Compound	Symmetry	Case	Theory	Remark	Result
wolframite-type GaTaO₄	#13	vacancy on the Ga sublattice (V_{Ga})	r2SCAN with HSE06 band edges	-	(-1/-3) level relative to the valence band maximum 1.45 eV; (-1/-3) level's depth below the conduction band minimum 3.69 eV
CaCN2	R-3m	Dy on Ca's site	r2SCAN with HSE06 band edges	further charges may be stable; 4f levels left out	(+1/-1) level relative to the valence band maximum 4.00 eV; (+1/-1) level's depth below the conduction band minimum 0.82 eV
zinc-blende HgS	-	O-on-S substitution (O_{S})	r2SCAN+rVV10 with HSE06 band edges	-	(+2/0) level relative to the valence band maximum 0.17 eV; (+2/0) level's depth below the conduction band minimum 0.22 eV
alpha-YSF	#129	native Y interstitial (Yᵢ)	hybrid DFT (HSE06)	further charges may be stable	(+3/+2) level relative to the valence band maximum 2.07 eV; (+3/+2) level's depth below the conduction band minimum 0.21 eV; (+2/+1) level relative to the valence band maximum 2.19 eV; (+2/+1) level's depth below the conduction band minimum 0.09 eV; (+1/0) level relative to the valence band maximum 2.26 eV; (+1/0) level's depth below the conduction band minimum 0.02 eV
Nb₂Pd₃Se₈	#55	vacancy on the Nb sublattice (V_{Nb})	r2SCAN with HSE06 band edges	-	(+1/0) level relative to the valence band maximum 0.52 eV; (+1/0) level's depth below the conduction band minimum 0.49 eV; (0/-1) level relative to the valence band maximum 0.71 eV; (0/-1) level's depth below the conduction band minimum 0.29 eV
tetradymite-type Sb₂Te₂Se	-	F-on-Se substitution (F_{Se})	r2SCAN+rVV10 with HSE06 band edges	further charges may be stable	(+1/0) level relative to the valence band maximum 0.34 eV; (+1/0) level's depth below the conduction band minimum 0.00 eV
ordered Mg₀.₂₅Hg₀.₇₅S	#215	antisite Hg on the S sublattice (Hg_{S})	r2SCAN+rVV10 with HSE06 band edges	-	(+2/+1) level relative to the valence band maximum 1.34 eV; (+2/+1) level's depth below the conduction band minimum 0.02 eV; (+1/0) level relative to the valence band maximum 1.36 eV; (+1/0) level's depth below the conduction band minimum 0.01 eV
CuMgVO₄	#63	antisite Mg on the Cu sublattice (Mg_{Cu})	r2SCAN with HSE06 band edges	further charges may be stable	(+1/0) level relative to the valence band maximum 1.73 eV; (+1/0) level's depth below the conduction band minimum 0.91 eV
La6MoO12	R-3	Mg on La's site	hybrid DFT (HSE06)	-	(+2/+1) level relative to the valence band maximum 0.74 eV; (+2/+1) level's depth below the conduction band minimum 2.99 eV; (+1/-1) level relative to the valence band maximum 1.38 eV; (+1/-1) level's depth below the conduction band minimum 2.34 eV
SbSe₂	#12	Cl-on-Se substitution (Cl_{Se}), site 4i at 0.35 0 0.4	r2SCAN+rVV10 with HSE06 band edges	further charges may be stable	(+1/-1) level relative to the valence band maximum 1.17 eV; (+1/-1) level's depth below the conduction band minimum 0.05 eV
beta-Ca2SiO4	P21/c	Li on Ca's site, site 4e at 0.3 0.66 0.57	r2SCAN with HSE06 band edges	further charges may be stable	(0/-1) level relative to the valence band maximum 1.50 eV; (0/-1) level's depth below the conduction band minimum 5.15 eV
MgZnSeS	P3m1	F on Se's site	hybrid DFT (HSE06)	further charges may be stable	(+1/0) level relative to the valence band maximum 2.81 eV; (+1/0) level's depth below the conduction band minimum 0.04 eV